First-principles data

Zn35CuO36 [P3m1, trigonal]; r2SCAN (remark: the magnetic order is undecided); net spin moment: 0.01 μB/atom
ZnMg8N6 [C222, orthorhombic]; HSE06; formation enthalpy: -0.46 eV/atom
Ta2Te [P4/nmm, tetragonal]; r2SCAN+rVV10; ρ_calc: 12.55 g/cm³; signed distance to the hull of all other phases (positive above): -3 meV atom⁻¹; cohesion energy: 6.58 eV/atom; density of states at the Fermi energy: 0.81 per eV per atom
PbMgI4 [P2/m]; the RPA on parting layers (on PBEsol's orbitals, with r2SCAN+rVV10's spacing and relaxation); exfoliation energy per unit area at the RPA level: 8.7 meV Å⁻²
cubic TiBaO3, (211) face; r2SCAN+rVV10 (remark: may be polar); γ_surf: 2.44 J/m²
Al5Co6Mn [P-3m1, trigonal]; r2SCAN; ρ_calc: 6.60 g/cm³; signed distance to the hull of all other phases (positive above): 9 meV atom⁻¹; cohesion energy: 4.60 eV/atom; density of states at the Fermi energy: 0.42 per eV per atom
ZrHfPb2O6 [Cm, monoclinic]; HSE06; calculated minimum direct energy gap: 3.69 eV; calculated Eg (with SOC): 3.41 eV
Hf15PdN8 [Imm2, orthorhombic]; r2SCAN; ρ_calc: 13.11 g/cm³; signed distance to the hull of all other phases (positive above): 183 meV atom⁻¹; cohesion energy: 6.98 eV/atom; density of states at the Fermi energy: 0.46 per eV per atom
Sn2SrP2 [R-3m, rhombohedral]; HSE06; calculated bandgap: 0.07 eV
Ruddlesden-Popper Fe2Sr3O6 [I4/mmm, tetragonal], (100) face; r2SCAN+U; γ_surf: 0.96 J/m²
InPdMg [F-43m, cubic]; r2SCAN+rVV10; net spin moment: 0.00 μB/atom
ZnPt6Sb [Fm-3m, cubic], (311) face; r2SCAN; γ_surf: 1.58 J/m²